Computed values

At the r²SCAN+rVV10 with HSE06 band edges level, tetragonal Ba₂ZnN₂ (001) covered by cubic cadmium telluride (100) shows a VBO (film relative to the substrate) of -1.01 eV and a CBO (film relative to the substrate) of -0.903 eV.
According to r²SCAN+rVV10 with HSE06 band edges, tetragonal scandium vanadate (101) covered by cubic platinum diphosphide (110) has a VBO (film relative to the substrate) of 2.64 eV and a CBO (film relative to the substrate) of 0.259 eV.
At the r²SCAN+rVV10 with HSE06 band edges level, silica (101) [I4̄2d] covered by tetragonal SrAu₂O₄ (110) shows a VBO (film relative to the substrate) of 1.95 eV and a CBO (film relative to the substrate) of -2.75 eV.
At the r²SCAN+rVV10 with HSE06 band edges level, cubic sodium fluoride (100) covered by rhombohedral gallium fluoride (112̄0) shows a VBO (film relative to the substrate) of -1.23 eV and a CBO (film relative to the substrate) of -2.31 eV.